DFT results

crystal & space group & system & theory & remark & result \\
\hline
intermetallic VCu$_{2}$ & I4/mmm & (110)-oriented surface, 8.8 Å film & r²SCAN & - & surface energy 2.15 J/m2 \\
In3GaAsSb3 & R3m & - & r²SCAN & - & calculated gap between filled and empty levels 0.000 eV \\
intermetallic Co$_{5}$Pt$_{6}$Cu & Cmmm & (010)-oriented surface, 5.7 Å film & PET-OMat-S (machine-learned potential) & - & surface energy 2.26 J/m2 \\
Tl$_{2}$ReCl$_{2}$Br$_{4}$ & C2/m & (001)-oriented surface, 11.8 Å film & SCAN+rVV10 & not the ground state & net magnetic moment 0.33 μB/atom \\
SnGe5 & C2221 & B substituting for Ge (site 2 of 4), 1 in 20 & HSE & - & density of states within about 0.4 eV of the Fermi level 0.148 states/eV per atom \\
sodium strontium arsenide NaSrAs & F$\bar{4}$3m & (110)-oriented surface, 10.1 Å film & HISS+SOC & - & calculated band gap 1.56 eV \\
Ni8N & Fm-3m & - & DFT-LDA & - & net magnetic moment 0.30 μB/atom \\
GdGa2 & P6/mmm & - & r²SCAN & - & net magnetic moment 2.43 μB/atom \\